Q: What does hybrid DFT (HSE06) give for Li3InBr6 (space group C2/c, monoclinic)?
A: The calculated smallest valence-to-conduction band separation at the same k-point is 3.97 eV.

Task: estimate the hybrid DFT (HSE06) result for PdICl (space group P21212).
Answer: calculated smallest valence-to-conduction band separation at the same k-point 1.67 eV

Q: What does hybrid DFT (HSE06) give for Se15Br2Cl2 (space group C2, monoclinic)?
A: The calculated smallest valence-to-conduction band separation at the same k-point is 1.63 eV.

Q: What does hybrid DFT (HSE06) give for NaLiPb2F6 (space group P3, trigonal)?
A: The calculated smallest valence-to-conduction band separation at the same k-point is 6.12 eV.